Computed values

According to DFT-r2SCAN, a (100)-oriented orthorhombic TiSiO4 surface (Cmmm) (12.6 Å film) has a theoretical band gap Eg of 1.73 eV. At the DFT-PBEsol level, orthorhombic Ag2AuIn (F222) shows a theoretical band gap Eg of 0.00 eV. At the DFT-PBE level, a (10-11)-oriented rhombohedral RuIr surface (R-3m) (9.4 Å film) shows a theoretical band gap Eg of 0.00 eV. At the DFT-PBE level, a (11-20)-oriented rhombohedral ordered Sn0.25Si0.75 surface (R3m) (10.2 Å film, hydrogen-capped) shows a theoretical band gap Eg of 1.03 eV.